Calculated properties

formula, symmetry, method, remark, mixing energy relative to Al2NP and Ga2NP in the P3m1 structure [meV per atom]
Al3 Ga1 N2 P2, #156, PET-OMAD-S (machine-learned potential), doubtful: the cell and its end members may not have kept one structure, 29.87
Al1 Ga1 N1 P1, #156, DFT-PBE, doubtful: it includes the strain energy of another functional's geometry, 51.24